{"formula": "Ag3Sb", "sg": "Pmmn, No. 59", "case": "under biaxial strain of +1.5% in the (010) plane", "xc": "PET-OMat-S (machine-learned potential)", "ΔE vs. the undeformed cell [meV atom⁻¹]": 2.196, "average in-plane stress (σ_xx + σ_yy)/2 (tensile > 0) [GPa]": 1.230}
{"formula": "AlGa3O4", "sg": "C2", "xc": "DFT-LDA", "remark": "doubtful: it includes the strain energy of another functional's geometry", "formation enthalpy [eV atom⁻¹]": -2.07}
{"formula": "CuScSn", "sg": "P63mc", "xc": "HSE", "electronic density of states near the Fermi level (within about 0.2 eV) [states/eV per atom]": 0.133}
{"formula": "Ga4Se3S", "sg": "P63mc", "xc": "SevenNet-0+D3(BJ) (machine-learned potential)", "formation enthalpy [eV atom⁻¹]": -0.61}
{"formula": "Li2AgSO4F", "sg": "P-42m", "xc": "HSE", "formation enthalpy [eV atom⁻¹]": -1.68}
{"formula": "Zn4AgInSc6", "sg": "I4/mmm, No. 139", "xc": "GGA-PBEsol", "remark": "without LO-TO splitting", "highest Γ-point phonon frequency [1/cm]": 246}
{"formula": "GeSbTe3", "sg": "P21/m, No. 11", "xc": "r2SCAN+rVV10", "remark": "without LO-TO splitting", "highest Γ-point phonon frequency [1/cm]": 190}
{"formula": "BeAlGaTe3Se", "sg": "P1", "xc": "GGA-PBEsol", "formation enthalpy [eV atom⁻¹]": -0.42}